Calculated properties

Compound & Space group & Case & Method & Remark & Result \\
\hline
amorphous SiO2 with 4.1 OH per nm² & - & reaction O-H* + MoO2Br2 → O-MoO2Br* + HBr, 1.45 nm² cell & r²SCAN+rVV10 & one patch of a glass that a learned potential made; the slab has a lower form & qB(reacting H, TS) from Bader charge analysis 0.53 e; qB(reacting Mo, TS) from Bader charge analysis 2.53 e; qB(reacting Br, TS) from Bader charge analysis -0.61 e \\
W impurity at the (11-24) symmetric tilt boundary with [1-100] tilt axis in hexagonal close-packed Ru & - & one Ru atom replaced by solute per 0.65 nm² of GB, 1.2 Å from the boundary plane & r2SCAN & this method missed its lab check & impurity segregation energy with respect to the substitutional position in bulk Ru (negative = attractive) -0.05 eV \\
reaction Rh(cod)(Cp)* → Rh(cyclo[CCHCHCHCH])(cod)* + H* on Rh(111) precovered with 5.1 H per nm² & - & 1.57 nm² cell, cod: 1,5-cyclooctadiene & harmonic transition-state theory on r²SCAN+rVV10//rev-vdW-DF2 & the same calculation in rev-vdW-DF2 missed its lab check on clean surfaces' barriers; the barrier may be too high, as the path starts above the reactants' lowest state; any barrier to entering the layer is left out; the slab's lower magnetic state isn't used; may be too fast, as any rise to the separated fragments isn't counted & log10 of the unblocked reaction probability per gas-surface encounter at 300 °C (no blocking by the layer) 0.0 \\
amorphous InGaZnO4 & - & O vacancy (charge +1) & HSE06 on r²SCAN geometries & not checked against measurements; a learned potential made the glass; such forms are almost never the stable ones; most sites may ionize in a larger cell; some sites ionize in HSE06 & square root of the second central moment of the full In, Ga and H EPR hyperfine pattern (mean over 53 sites) 196.5 mT; smallest overall electron spin resonance rms line width due to In, Ga and H hyperfine structure among 53 sites 7.0 mT; SD of the complete ESR hyperfine pattern from In, Ga and H (maximum of 53 sites) 538.2 mT; 1σ spread among 53 sites in the standard deviation of the whole electron spin resonance pattern due to indium, gallium and hydrogen hyperfine splittings 153.1 mT \\
GaN (gallium mononitride) & - & B interstitial migration, path: the lowest for long-range travel within one plane, charge +1 & r2SCAN & a rival form or path lies close; not checked against measurements & diffusion barrier at -1.5% volume change under isotropic (hydrostatic) strain 1.317 eV; diffusion barrier at +1.5% volume change under isotropic (hydrostatic) strain 1.499 eV; migration energy at -2% biaxial strain in the (001) plane 0.814 eV; migration energy at +2% biaxial strain in the (001) plane 1.895 eV; minimum hopping barrier among orientations at ε = -1% under uniaxial stress σ ∥ [100] 1.291 eV; minimum hopping barrier among orientations at ε = +1% under uniaxial stress σ ∥ [100] 1.498 eV \\
rhombohedral diantimony tritelluride & R-3m, No. 166 & interstitial Na atom (Na(i)) & DD-RSH-CAM & - & distance between Na and its nearest neighbor Te in the +1 charge state 3.02 Å \\
gas-phase reaction CH3CHNH → CH3CN + H2 & - & - & r²SCAN-D4//PBE0-D3(BJ) & the same calculation in ωB97M-V missed its lab check on main-group barriers & transition-state enthalpy relative to reactants at 298 K, one step 366.2 kJ/mol \\
Si(100)-(2×1), with one H on each dimer atom, then modified (H replaced by F: 1.7 per nm²) & - & recoil ejection of SiF from the surface, kick along the outward normal to the group SiF as a whole, which has 3 Si-Si bonds to the surface and whose Si lies 1.51 Å below the highest atom, 1.18 nm² cell at 0 K & r2SCAN & Bader's method divides the host's own bonds unreliably & QTAIM charge of the kicked Si atom prior to the kick 0.77 e; average QTAIM charge of the Si atoms directly bonded to it before the impulse 0.20 e \\